Calculated properties

Formula; Symmetry; System; Method; Remark; Result
ZnTe; F-43m; Cl on Te's site next to interstitial H, in its lowest form at each charge; r2SCAN meta-GGA; "the pair may not be bound; not checked against measurements"; "lowest principal elastic dipole moment at charge +2 and EF = Ev (positive sign: defect expands the lattice) 7.2 eV; intermediate principal double-force moment of the defect (elastic dipole, positive = expansive), charge +2, Fermi level at the top of the valence band 8.4 eV; P1 in the +2 charge state for EF = Ev (elastic dipole principal values ordered P1 ≥ P2 ≥ P3, positive for dilatation of the crystal) 9.2 eV"
diamond cubic silicon; Fd-3m, cubic; substitutional S paired with substitutional N, ground-state structure at each charge state q; DD-r2SCAN; -; "lowest principal elastic dipole moment at charge +1 and EF = Ev (positive sign: defect expands the lattice) -21.5 eV; intermediate principal double-force moment of the defect (elastic dipole, positive = expansive), charge +1, Fermi level at the top of the valence band -21.5 eV; P1 in the +1 charge state for EF = Ev (elastic dipole principal values ordered P1 ≥ P2 ≥ P3, positive for dilatation of the crystal) 4.3 eV"
zinc blende gallium phosphide; F-43m, cubic; vacancy on the Ga sublattice paired with Cd replacing Ga, ground-state structure at each charge state q; r2SCAN meta-GGA; not checked against measurements; "lowest principal elastic dipole moment at charge -2 and EF = Ev (positive sign: defect expands the lattice) -21.1 eV; intermediate principal double-force moment of the defect (elastic dipole, positive = expansive), charge -2, Fermi level at the top of the valence band 0.6 eV; P1 in the -2 charge state for EF = Ev (elastic dipole principal values ordered P1 ≥ P2 ≥ P3, positive for dilatation of the crystal) 2.3 eV"
α-Al2O3; R-3c; C on O's site next to N on O's site, in its lowest form at each charge; r2SCAN meta-GGA; "the spin is unsure; the supercell may bias an open shell's anisotropy; not checked against measurements"; "lowest principal elastic dipole moment at charge +1 and EF = Ev (positive sign: defect expands the lattice) 3.4 eV; intermediate principal double-force moment of the defect (elastic dipole, positive = expansive), charge +1, Fermi level at the top of the valence band 12.5 eV; P1 in the +1 charge state for EF = Ev (elastic dipole principal values ordered P1 ≥ P2 ≥ P3, positive for dilatation of the crystal) 18.2 eV"
zircon (ZrSiO4); -; vacancy on the O sublattice paired with F replacing O, ground-state structure at each charge state q; r2SCAN meta-GGA; not checked against measurements; "lowest principal elastic dipole moment at charge +1 and EF = Ev (positive sign: defect expands the lattice) -8.2 eV; intermediate principal double-force moment of the defect (elastic dipole, positive = expansive), charge +1, Fermi level at the top of the valence band -3.7 eV; P1 in the +1 charge state for EF = Ev (elastic dipole principal values ordered P1 ≥ P2 ≥ P3, positive for dilatation of the crystal) 0.0 eV"
wurtzite AlN; P63mc; Be on Al's site next to a vacancy of N, in its lowest form at each charge; r2SCAN meta-GGA; not checked against measurements; "lowest principal elastic dipole moment at charge +2 and EF = Ev (positive sign: defect expands the lattice) -1.9 eV; intermediate principal double-force moment of the defect (elastic dipole, positive = expansive), charge +2, Fermi level at the top of the valence band 1.4 eV; P1 in the +2 charge state for EF = Ev (elastic dipole principal values ordered P1 ≥ P2 ≥ P3, positive for dilatation of the crystal) 12.4 eV"
bixbyite indium(III) oxide; Ia-3, cubic; Zr replacing In paired with N replacing O, ground-state structure at each charge state q; HSE06 hybrid DFT; not checked against measurements; "lowest principal elastic dipole moment at charge 0 (positive sign: defect expands the lattice) 0.5 eV; middle principal value of the elastic dipole tensor Pij at q = 0 (positive = expands the crystal) 0.8 eV; largest principal value of the elastic dipole tensor in charge state 0 (positive for lattice expansion) 1.9 eV"
α-quartz silica; P3221, trigonal; S replacing O paired with As replacing Si, ground-state structure at each charge state q; DD-r2SCAN; "the supercell may bias an open shell's anisotropy; not checked against measurements"; "lowest principal elastic dipole moment at charge 0 (positive sign: defect expands the lattice) 4.0 eV; middle principal value of the elastic dipole tensor Pij at q = 0 (positive = expands the crystal) 6.6 eV; largest principal value of the elastic dipole tensor in charge state 0 (positive for lattice expansion) 10.9 eV"
rhombohedral LAO; R-3c, rhombohedral; Br in an interstitial position, at the energy minimum of the migration path; DFT (PBEsol); "rough, as the host's stress is far from linear; a rival form or path lies close; not checked against measurements"; "lowest principal elastic dipole moment at charge -1 and EF = Ev (positive sign: defect expands the lattice) 21.1 eV; intermediate principal double-force moment of the defect (elastic dipole, positive = expansive), charge -1, Fermi level at the top of the valence band 48.4 eV; P1 in the -1 charge state for EF = Ev (elastic dipole principal values ordered P1 ≥ P2 ≥ P3, positive for dilatation of the crystal) 50.3 eV"
zinc blende indium phosphide; F-43m, cubic; H in an interstitial position paired with Cd replacing In, ground-state structure at each charge state q; HSE06 hybrid DFT; -; "lowest principal elastic dipole moment at charge 0 (positive sign: defect expands the lattice) 4.5 eV; middle principal value of the elastic dipole tensor Pij at q = 0 (positive = expands the crystal) 4.5 eV; largest principal value of the elastic dipole tensor in charge state 0 (positive for lattice expansion) 6.0 eV"
HfSiO4; I41/amd; Al on Si's site next to N on O's site, in its lowest form at each charge; r2SCAN meta-GGA; "the supercell may bias an open shell's anisotropy; not checked against measurements"; "lowest principal elastic dipole moment at charge +3 and EF = Ev (positive sign: defect expands the lattice) 0.9 eV; intermediate principal double-force moment of the defect (elastic dipole, positive = expansive), charge +3, Fermi level at the top of the valence band 10.2 eV; P1 in the +3 charge state for EF = Ev (elastic dipole principal values ordered P1 ≥ P2 ≥ P3, positive for dilatation of the crystal) 20.9 eV"
HfZrO4; Pc; W on Hf's site next to Y on Hf's site, an ordered alloy, in its lowest form at each charge; HSE06 hybrid DFT; "the supercell may bias an open shell's anisotropy; not checked against measurements"; "lowest principal elastic dipole moment at charge 0 (positive sign: defect expands the lattice) 0.8 eV; middle principal value of the elastic dipole tensor Pij at q = 0 (positive = expands the crystal) 3.7 eV; largest principal value of the elastic dipole tensor in charge state 0 (positive for lattice expansion) 5.3 eV"